First-principles data

We ran r²SCAN on an O atom (bonded to 4 In; 3.85 Å from the defect) at an O vacancy holding two H (charge 0; as two H on metals; the missing O was bonded to 1 In and 2 Ga; nearest metals Ga at 2.0 Å, Ga at 2.1 Å, In at 2.4 Å, In at 2.9 Å and Ga at 3.6 Å) in amorphous In-Ga-O with In:Ga = 2:1 (remark: such values missed their lab check; a learned potential made the glass; the sign means little, as η is near 1) and found that its ¹⁷O quadrupole coupling C_Q (eQV_zz/h) is 1.78 MHz and its EFG asymmetry parameter η is 0.94.
When an O atom (bonded to 4 Zn at 1.91 to 2.06 Å) in In-Ga-Zn oxide (amorphous, 1:1:4 metal atomic ratio) (defect-free, quenched sample 6) is calculated with r2SCAN with semicore states (remark: such values missed their lab check; a learned potential made the glass), the ¹⁷O quadrupole coupling C_Q (eQV_zz/h) is 1.73 MHz.
When an O atom (bonded to 2 Ga; to 3 Ga without the defect; 2.95 Å from the defect) at an O vacancy holding two H (charge +2; as one H on metal and a hydroxyl; the missing O was bonded to 3 Ga; nearest metals Ga at 1.7 Å, Ga at 2.1 Å, Ga at 2.9 Å, Ga at 3.3 Å and Ga at 3.4 Å) in amorphous Ga2O3 is calculated with r²SCAN (remark: such values missed their lab check; a learned potential made the glass), the ¹⁷O quadrupole coupling C_Q (eQV_zz/h) is 5.53 MHz and the EFG asymmetry parameter η is 0.76.
We ran LAK on r2SCAN geometries on an O atom (bonded to 1 In, 2 Ga and 1 Zn; 3.59 Å from the defect) at interstitial H (charge +1; as a hydroxyl; nearest metals Ga at 2.4 Å, In at 2.6 Å, Ga at 2.7 Å, Ga at 3.1 Å and Ga at 3.2 Å) in amorphous In-Ga-Zn oxide (In:Ga:Zn = 3:2:1) (remark: such values missed their lab check; a learned potential made the glass; includes a lasting rearrangement of the glass; the sign means little, as η is near 1) and found that its ¹⁷O quadrupole coupling C_Q (eQV_zz/h) is 3.13 MHz.